Simulation summary

rev-vdW-DF2 run on nitrogen interstitial in the subsurface region of Ru(0001), 1.7 N atoms/nm², lowest-energy site 2.15–4.3 Å below the surface (remark: this method missed its lab check on pure metals) finished: absorption energy of N relative to NH3(g) − 3/2 H2(g) (negative = exothermic) = 2.66 eV, energy difference ΔE with respect to N at the surface adsorption site = 3.04 eV